DFT results

- pristine RuO$_{2}$(110) surface, etch step *OH + *OH → *O + H2O(g) (H2O forming from OH and a neighbouring OH; once the site has reacted with 2 HCl), in-plane supercell area: 1.18 nm2: r2SCAN+rVV10 (remark: not checked against measurements; a better way to the gas may need less; r2SCAN+rVV10's magnetism here may be an artefact) E$_{des}$ of the gaseous product 2.15 eV
- Co(CH$_{2}$CHCH$_{2}$)(CO)$_{3}$* → Co(CH$_{2}$CHCH$_{2}$)(CO)$_{2}$* + CO* on Si/CoSi$_{2}$(111) (Si-terminated substrate, 16.1 added Si/nm²), periodic surface cell of 1.49 square nanometres: harmonic transition-state theory on optB88-vdW//rev-vdW-DF2 (remark: the same calculation in rev-vdW-DF2 missed its lab check on clean surfaces' barriers; the barrier may be too high, as the path starts above the reactants' lowest state; only an estimate, as no saddle converged; may be too fast, as any rise to the separated fragments isn't counted) log10(k$_{f}$/s⁻¹) at 200 °C 6.0, log10(k$_{f}$/s⁻¹) at 300 °C 7.6, log10(k$_{f}$/s⁻¹) at 400 °C 8.7, log10 of the probability of reaction per surface impingement from the gas at 300 °C -1.9
- Ti interstitial in a-SiO$_{2}$, net charge +2, Fermi energy at midgap, cell average over ground-state sites: DD-PBE0 on r2SCAN geometries (remark: not checked against measurements; a learned potential made the glass) E$_{sol}$ (ref. free Ti atom) -4.31 eV
- o-hafnium(IV) oxide (space group Pca2$_{1}$), H$_{i}$–Ti$_{Hf}$ center, charge -3, spin 1, about C1 symmetry, nucleus: Hf with 7 O at 2.05 to 2.22 Å, 3.46 Å from the atom with the most spin: HSE06 (remark: hardly checked against measurements for such a metal; the electron may be partly the host's own; the isotropic part lacks core polarization) ¹⁷⁷Hf principal hyperfine coupling constant (smallest in magnitude) 4.28 MHz, ¹⁷⁷Hf HFC principal value A$_{ii}$ (second largest in magnitude) 4.62 MHz, largest-magnitude principal value of the ¹⁷⁷Hf hyperfine tensor 4.78 MHz
- the reactant complex of the gas-phase protolysis Ta((CH3)3CN)(N(CH3)2)3 + N2H4 → Ta((CH3)3CN)(N(CH3)2)2(NH2NH) + HN(CH3)2, singlet: PBE0-D3(BJ)//ωB97X-D3(BJ) (remark: not checked against measurements) relative enthalpy at 298 K (vs. separated reactants) -44.0 kJ/mol
- the second transition state in the aqueous cleavage of the Si-O bond of Si(OSiH3)(OH)F-OSiH3 (a cluster model of SiO2) by HF with HCl, 3 further explicit waters, etchant at 1 mol/L, its parts already together, associative path; at this point: H transfer: ωB97M-V/SMD//B3LYP-D4 bond order (Wiberg) of the Si–O linkage to the departing fragment 0.47, IAO atomic charge at the Si centre 1.97 e, IAO-derived partial atomic charge on the O being displaced -0.91 e
- In-Zn-O in the amorphous phase (In:Zn at. ratio 2:1), In atom (bonded to 6 O; 2.44 Å from the defect) at interstitial H (charge -1; as a hydroxyl; nearest metals In at 2.4 Å, In at 2.5 Å, In at 2.6 Å, Zn at 2.6 Å and In at 2.9 Å): r2SCAN (remark: not checked against measurements; a learned potential made the glass; the structure isn't a minimum in HSE06; it may ionize in a larger cell; metals trap two of the electrons, and in HSE06 such forms are almost never as stable as charge +1; includes a lasting rearrangement of the glass; without the cell's charged background, about 0.2 eV higher per unit of positive charge; with the core hole its sign may differ) In 1s binding energy shift without final-state effects, relative to the In average in the defect-free film 0.25 eV, initial-state chemical shift of the In 1s XPS binding energy from the same atom's defect-free value 0.11 eV
- α-cristobalite SiO2(101) with 4.9 single silanols per nm², gain peak (mostly the O-H stretch of OH bonded to Hf and Si) in the infrared difference spectrum (after less before, reacting groups only, field normal to the surface, 20 cm-1 line width) of the step Hf-O-H* + GaMe3 → Hf-O-GaMe2* + CH4 (earlier: HfCl4 binds at O-H and loses Cl as HCl, then H2O replaces the grafted group's Cl with OH, releasing HCl (three times)), 1.6 nm² cell: r2SCAN+rVV10 (remark: such values missed their lab check in r2SCAN+rVV10; the product may have lower forms) ν̃_harm 3647 1/cm
- clean GaN(10-10) slab, band of the antisymmetric Ga-N stretch of N bonded to three Ga and Mo (the highest in wavenumber of 3 such; one mode per cell) at the reacting site after the step MoO2Cl2 → MoO2Cl* + Cl*, slab model with a cell area of 1.0 nm²: r2SCAN+rVV10 (remark: the product may have lower forms) bond length averaged over the stretching bonds 1.990 Å, Cartesian harmonic force constant k coupling the two atoms along their bond 6.2 eV/Å²
- 2H-WSe2 (space group P63/mmc), Re on W's site next to interstitial H, 2H polytype, at the measured lattice, charge 0, atom: Se with 2 W at 2.52 to 2.58 Å and 1 Re at 2.58 Å, 2.5 Å from the defect: r2SCAN ground-state Bader charge of Se -0.47 e, defect-induced change in the Bader charge on selenium 0.07 e
- ZnInGaO$_{4}$ (IGZO) (space group R3m), point defect Mn$_{Ga}$, BTE-RTA, 300 K, ordered host, q = 0, spin moment 4 μ$_{B}$ per defect, n$_{def}$ = 1 × 10²⁰ cm⁻³: HSE06 (partly with r2SCAN force constants) + T-matrix and Boltzmann transport (remark: the same calculation in r2SCAN missed its lab check; leaves out scattering by the defect's spin or reorientation; the real, disordered material conducts heat much less well) phonon frequency f_50 at 50% of the accumulated κ$_{ph}$ 1.9 THz, cutoff phonon mean free path for 50% accumulation of κ$_{lat}$ 150 nm
- hexagonal germanium(IV) oxide, point defect Al$_{Ge}$, total magnetic moment 2 μB for q = +1 and 1 μB for q = 0, metastable configuration at q = 0: r2SCAN (remark: one charge would lose its carrier to a band; such energies were too low in their lab check) E$_{em}$ for electron capture at q = +1 (vertical, if radiative) 3.86 eV, vertical absorption energy for exciting a valence band electron to the defect at charge +1 0.36 eV
- (0001) surface of β-Si$_{3}$N$_{4}$ with 6.0 F/nm² and 6.0 NH/nm², surface Si atom (bonded to 3 N, and to C of the adsorbate; 1.2 Å below the adsorbate-free surface's top heavy atom) beside reacted AlEt3 (split into C4H10AlF (with F from the slab, on F) and C2H5 (on Si)), adsorbed at a surface density of 0.67 × 10¹⁴ per cm²: r2SCAN on r2SCAN+rVV10 geometries (remark: other products may be lower) Bader charge on Si in the ground state 3.00 e, Bader charge on Si in the core-hole state, including the charge of the hole 2.69 e
- zinc-blende gallium monoarsenide, point defect Sb$_{i}$, lowest-energy structure on the migration pathway: HSE06 (remark: a rival form or path lies close; the same calculation in r2SCAN missed its lab check) lowest principal elastic dipole moment at charge +1 and E$_{F}$ = E$_{v}$ (positive sign: defect expands the lattice) 11.9 eV, intermediate principal value of the force dipole tensor (elastic dipole, positive for dilation of the crystal) in the +1 charge state, E$_{F}$ at the valence band top 15.2 eV, most positive principal value of the elastic dipole tensor for charge state +1, Fermi level pinned at the VBM (positive for an expansive defect) 26.3 eV
- addition reaction OsO$_{4}$ + CH$_{3}$OH → OsO$_{3}$(CH$_{3}$O)(OH) in the gas phase: transition-state theory with Eckart tunneling on PBE0-D3(BJ)//ωB97X-D3(BJ) (remark: not checked against measurements; may be far slower at low pressure) log₁₀[k$_{∞}$(100 °C)/(cm³ molec⁻¹ s⁻¹)] -26.6, log₁₀[k$_{∞}$(200 °C)/(cm³ molec⁻¹ s⁻¹)] -23.9, log₁₀[k$_{∞}$(300 °C)/(cm³ molec⁻¹ s⁻¹)] -22.1, log₁₀[k$_{∞}$(400 °C)/(cm³ molec⁻¹ s⁻¹)] -20.8
- diamond (carbon), point defect Hf$_{C}$, charge -1, spin 1/2, about D2d symmetry, nucleus: C with 4 C at 1.54 to 1.57 Å, 2.96 Å from the atom with the most spin, mean of 8 alike: r2SCAN on HSE06 geometries (remark: in a test radical the isotropic part was over 25% off the all-electron value) carbon-13 contact hyperfine coupling 13.2 MHz, ¹³C anisotropic hyperfine parameter b (A∥ = a + 2b) 0.26 MHz
- luzonite Ga$_{0.75}$Al$_{0.25}$As (space group P-43m), point defect Na$_{Ga}$, ordered phase of the alloy: DD-RSH-CAM spectral width of the emission at T = 300 K (e⁻ capture, initial q = -1) 0.25 eV
- reaction Al(iPr-amd)Cl* → AlCl* + iPr-amd* on Al/Cu-terminated η2-CuAl(001) (axes b < c < a), iPr-amd: N,N'-diisopropylacetamidinate: r2SCAN+rVV10//rev-vdW-DF2 (remark: the same calculation in rev-vdW-DF2 missed its lab check; DFT didn't follow the whole path) intrinsic activation energy of the surface step, from the adsorbed reactant 1.53 eV
- In-Ga-O in the amorphous phase (In:Ga at. ratio 1:2), O atom (bonded to 1 In and 2 Ga; 3.05 Å from the defect) at an O vacancy holding two H (charge +2; as one H on metal and a hydroxyl; the missing O was bonded to 1 In and 2 Ga; nearest metals Ga at 1.9 Å, In at 2.2 Å, Ga at 2.5 Å, Ga at 2.8 Å and Ga at 3.6 Å): LAK on r2SCAN geometries (remark: such values missed their lab check; a learned potential made the glass) electric quadrupole coupling constant C_Q of the O-17 nucleus 4.58 MHz
- diamond cubic elemental silicon (space group Fd-3m), Se$_{Si}$–Pt$_{Si}$ center, charge +1, spin 1/2, about C1 symmetry, nucleus: Si with 3 Si at 2.33 to 2.37 Å and 1 Pt at 2.34 Å, 2.34 Å from the atom with the most spin: PBEsol on HSE06 geometries (remark: sensitive to the k-mesh) Voronoi atomic spin population ρ 0.087 electrons
- clean monoclinic ZrO$_{2}$(001) surface, C atom (in C5H7O2; bonded to 3 H and C; one of 2 alike) of reacted acetylacetone (enol) (split into C5H7O2 (on Zr) and H (on O)), adsorbed at a surface density of 0.93 × 10¹⁴ per cm²: PBEsol ΔSCF on r2SCAN+rVV10 geometries (remark: not checked against measurements; the surface is metastable, as it has a lower form; other products may be lower) C 1s chemical shift relative to C bonded to 3 H and C in gas-phase Hacac, mean of 2 such atoms -0.29 eV
- hydroxylated α-Al2O3(0001), with 15.3 bridging OH per nm², band of the bend of OH bonded to two Al (the highest in wavenumber of 3 such; 6 modes per cell) at the reacting site before the step O-H* + HfBr4 → O-HfBr3* + HBr, 1.4 nm² cell: PBEsol (remark: not checked against measurements; rough, from few k-points) per-cell infrared absorption intensity summed over x and y in the surface plane 990 km/mol
- In-Ga-O in the amorphous phase (In:Ga at. ratio 2:1), Ga atom (neighbours O at 1.84, 1.88, 1.98 and 2.04 Å; H at 1.77 Å; nearest metal In at 3.30 Å; 1.77 Å from the defect) at an O vacancy holding one H (charge +1; as H on metal; the missing O was bonded to 1 In and 2 Ga; nearest metals Ga at 1.8 Å, Ga at 2.0 Å, In at 2.6 Å, In at 3.3 Å and In at 3.3 Å): LAK on r2SCAN geometries (remark: such values missed their lab check; a learned potential made the glass) ⁷¹Ga C_Q 11.8 MHz, asymmetry parameter of the nuclear quadrupole interaction 0.67
- SiH$_{2}$I$_{2}$(ads) on Si-terminated t-WSi$_{2}$(112) (W precoverage = 18.5 nm⁻²), periodic surface cell of 1.24 square nanometres: optB88-vdW//rev-vdW-DF2 (remark: the same calculation in rev-vdW-DF2 missed its lab check on clean surfaces; an adsorbed state may be short-lived; it may split as it lands; the layer is metastable) adsorption energy ΔE$_{ads}$ (exothermic negative) -2.15 eV
- beta-gallium sesquioxide, V$_{O}$–C$_{O}$ center, at O sites with 3 Ga neighbors (average 1.91 Å) and 4 Ga neighbors (average 2.01 Å), spin moment 1 μB in the +1 charge state and 0 μB in the 0 charge state, with the +1 charge state in a metastable structure: HISS (remark: one charge is never the lowest (negative U); the host also self-traps holes; from an extrapolated curve; such barriers missed their lab check, and real ones can be far lower) classical hole capture barrier at charge 0 from the configuration coordinate diagram 0.84 eV
- an extra Co atom in amorphous GeSe, charge 0, mean over cells: r2SCAN (remark: not checked against measurements; a learned potential made the glass; an electronic state is unsure; a lower path may be missing; charge or spin leaves the guest in some cells) barrier for 10 Å migration out of its deepest site 1.42 eV
- reaction Cu(hfac)(cod)(g) + 18/5 H2O(g) → Cu(s) + cod(g) + 14/5 CO2(g) + 11/10 C2H2(g) + 6 HF(g), cod: 1,5-cyclooctadiene, hfac: hexafluoroacetylacetonate: rev-vdW-DF2 (remark: this method missed its lab check, putting depositions too far uphill) electronic energy change of the reaction, ΔE 0.74 eV, ΔG$_{rxn}$ (200 °C, each gas at 1 bar) -4.16 eV, ΔG$_{rxn}$ (300 °C, each gas at 1 bar) -5.09 eV, ΔG$_{rxn}$ (400 °C, each gas at 1 bar) -6.03 eV
- non-crystalline In–Ga–Zn oxide with [In]:[Ga]:[Zn] = 2:1:3, Zn atom (bonded to 4 O; 3.48 Å from the defect) at interstitial H (charge -1; as H on metal; nearest metals Zn at 1.5 Å, Zn at 1.8 Å, Zn at 1.9 Å, Zn at 2.9 Å and Zn at 3.4 Å): r2SCAN (remark: not checked against measurements; a learned potential made the glass; usually not the lowest form at this charge; includes a lasting rearrangement of the glass; without the cell's charged background, about 0.2 eV higher per unit of positive charge; with the core hole its sign may differ) Zn 1s binding energy shift without final-state effects, relative to the Zn average in the defect-free film 0.21 eV, initial-state chemical shift of the Zn 1s XPS binding energy from the same atom's defect-free value 0.02 eV
- non-crystalline In–Ga–Zn oxide with [In]:[Ga]:[Zn] = 5:1:6, hydroxyl's O at interstitial H (charge +1): r2SCAN with a full core hole (remark: such values missed their lab check; a learned potential made the glass; some sites aren't minima in HSE06; some sites include a lasting rearrangement of the glass) mean O K-edge centroid energy for O bonded to 3 In (7 sites, 528–548 eV window, 1 eV broadening, calibrated against the experimental ZnO peak) 539.26 eV, O K-edge XAS centroid (528–548 eV, 1 eV broadening, calibrated to the measured ZnO peak), averaged over the 8 sites bonded to 1 In and 2 Zn 539.32 eV, O K-edge onset shift relative to the same atom without the defect, averaged over 30 sites 1.87 eV, change in onset energy of an atom's O K-edge absorption on introducing the defect, lowest of 30 sites 0.89 eV, chemical shift of the O K absorption edge onset relative to the same atom with no defect (top of the range over 30 sites) 2.51 eV, 1σ scatter of the energy shift of the O K-edge XAS onset over 30 sites 0.34 eV
- N migration (inward) at ScSi(010) (Sc termination), c < a < b, 5.2 N nm⁻² adsorbed layer with 3 atoms per cell, most weakly bound atom from its lowest-energy site on the surface to its lowest-energy site at depth 0 to 2.15 Å, other atoms of the layer left on the surface: rev-vdW-DF2 + harmonic transition-state theory (remark: not checked against measurements; a lower route may have been missed) log₁₀ k (T = 200 °C, k in s⁻¹) 7.3, log₁₀ k (T = 300 °C, k in s⁻¹) 8.2, log₁₀ k (T = 400 °C, k in s⁻¹) 8.9
- dissociation of adsorbed CH$_{3}$CH$_{2}$OH into adsorbed CH$_{3}$CHOH and H on Mo(110) with 1.7 preadsorbed ethylbenzene molecules per nm², 1.75 nm² cell, PhEt: ethylbenzene: harmonic transition-state theory on RPBE//rev-vdW-DF2 (remark: the search may have missed a lower arrangement of the layer) 300 °C reverse rate constant per site at unit coverages, log10(k/s⁻¹) 4.1
- wurtzite aluminium nitride, Zr$_{Al}$–Y$_{Al}$ center, charge 0, spin 1/2, about Cs symmetry, nucleus: Al with 4 N at 1.86 to 1.90 Å, 3.21 Å from the atom with the most spin, mean of 2 alike: r2SCAN on HSE06 geometries (remark: the sign means little, as η is near 1) ²⁷Al quadrupolar coupling constant 2.09 MHz